HfSiO4 (100) (I41/amd) on Sr2PdO3 (101) (Immm) by r2SCAN+rVV10 with HSE06 band edges → valence-band offset (HfSiO4 minus Sr2PdO3) -3.01 eV, conduction-band offset (HfSiO4 minus Sr2PdO3) 2.25 eV
Ga (010) in contact with TaN-terminated TaN (10−11) (tungsten carbide structure) by r2SCAN+rVV10 → separation work 2.40 J m-2, work of adhesion Wad (at most 2γ_metal) 2.40 J m-2, interfacial spacing d 1.95 Å
Al (111) (Fm-3m)/Bi2Ru2O7 (111) (Fd-3m) by r2SCAN+rVV10 → ideal work of separation (W_sep) 3.37 J m-2, shortest interatomic distance across the interface 1.84 Å
Th (111) (Fm-3m)/MoO2 (010) (P21/c) by r2SCAN+rVV10 → ideal work of separation (W_sep) 3.11 J m-2, shortest interatomic distance across the interface 2.18 Å, Φ(Th) − Φ(MoO2) -2.50 eV
Nb2Se3 (10-1) (P21/m)/Pd2B (010) (Pnnm) by r2SCAN+rVV10 → ideal work of separation (W_sep) 1.05 J m-2, shortest interatomic distance across the interface 2.46 Å, Φ(Nb2Se3) − Φ(Pd2B) 0.262 eV
P4/nmm ZrSiSe(001) on Fm-3m SrO(100) by r2SCAN+rVV10 with HSE06 band edges (remark: this method failed a lab check: a barrier's change between two metals on one substrate) → electron injection barrier 3.91 eV, hole injection barrier 0.868 eV
R-3 ZnPtF6(01-12) on F-43m CdSe(110) by r2SCAN+rVV10 → ideal work of separation (W_sep) 0.377 J m-2, shortest interatomic distance across the interface 2.21 Å, interface dipole potential step ΔV 2.31 eV
PtTeSe on SnSe2 by r2SCAN+rVV10 with HSE06 band edges (remark: this method failed a lab check: barrier for holes) → valence-band offset (SnSe2 minus PtTeSe) -0.880 eV
V (110) in contact with LaScO3 (010) (orthorhombic perovskite type) by r2SCAN+rVV10 (remark: this method failed a lab check: a work of adhesion's change between two substrates) → θc 102 °
Dy/In2AsP (110) Schottky junction by DFT (r2SCAN) → interface energy E_int -3.84 J m-2
Ti3C2Cl2 contact to ZrSe2 monolayer by r2SCAN+rVV10 with HSE06 band edges (remark: this method failed a lab check: a barrier's change between two contacts, against spectra) → electron injection barrier 0.222 eV, hole injection barrier 0.820 eV
P-6m2 InSe(0001) on P63/mmc MoS2(0001) by r2SCAN+rVV10 → ideal work of separation (W_sep) 0.244 J m-2, shortest interatomic distance across the interface 3.38 Å, interface dipole potential step ΔV 0.0465 eV